HgZnSSe in P2221
functional: PET-MAD-S 1.6 (machine-learned potential)
volume: 24.3 Å³/atom

Pt₂Pd₃Zn₂ in C2/m, monoclinic, (100) slab, 8.7 Å thick
functional: PBEsol
computed bandgap: 0.00 eV

Ti₂Nb₂CN₃ in P4mm, tetragonal
functional: r²SCAN
unit cell dimension a: 3.082 Å
lattice parameter c: 8.675 Å

HfZrVTe₆ in R3, rhombohedral
functional: LDA
magnetic moment per atom: 0.16 Bohr magnetons per atom

HgZnC₄N₄S₄ in P1, triclinic, neutral carbon on the nitrogen site (C_N), supercell of 28 atoms
functional: mTASK
net spin magnetic moment per cell: 0.998 μ_B
highest spin moment of any atom: 0.313 μ_B

Pt5Au in P4/mmm
functional: r2SCAN+SOC
computed bandgap: 0.00 eV

Ba₅Bi₂P in P1̄, triclinic, selenium at the phosphorus position (Se_P), site fraction 1/4
functional: r²SCAN
D(E) averaged from about 0.4 eV below to about 0.4 eV above E_F: 0.602 states/eV per atom

BaTa₂As₂O₁₁ in R3̄m, rhombohedral, germanium at the arsenic position (Ge_As), 12.5% Ge substitution
functional: SCAN+rVV10
remark: doubtful: the cell's symmetry or starting geometry may have kept it from a lower structure
highest spin moment of any atom: 0.455 μ_B

Cu₂HgGeS₂Te₂ in Fmm2, orthorhombic, (110) slab, 14.5 Å thick
functional: HSE06
remark: doubtful: the cells may differ in a second way, such as a distortion that only some of them made, so their differences needn't come from the stated change
computed bandgap: 0.73 eV

LaY₂In₆ in P6/mmm, hexagonal
functional: r²SCAN
unit cell dimension a: 8.556 Å
lattice parameter c: 3.723 Å

stannite Cu₂HgGeTe₄, (100) slab, 6.1 Å thick
functional: LDA
IP: 5.00 eV

Zn₂Sn₂GeO₈ in C2/m, monoclinic
functional: MACE-MPA-0 (machine-learned potential)
K_0: 55 GPa